Formula  Space group  System  Functional  Calculated E$_{gap}$ [eV]
Mg$_{2}$Pb$_{2}$SnSe$_{5}$  I4/mmm, tetragonal  at 2 GPa  HSE06  0.49
TiNbN  P4/nmm  on the lattice of ZrNbN  HSE06  0.00
MgCd8  I4/mmm  -  GGA-PBEsol  0.00
Co$_{5}$Pt$_{2}$Pd  R3m, rhombohedral  no spin  optPBE-vdW  0.00
MnIr2Ge  Fm-3m  on the lattice of ZnIr2Ge  HSE06  0.00
BaAg$_{2}$HfTeS$_{2}$Se  P1, triclinic  -  EV93  1.87
C$_{10}$H$_{8}$N$_{2}$S$_{2}$  P2$_{1}$/c, monoclinic  -  HSE06+D3  3.78
CH$_{4}$N$_{2}$Se  P4/nmm, tetragonal  at 1 GPa  HSE06+D3  4.78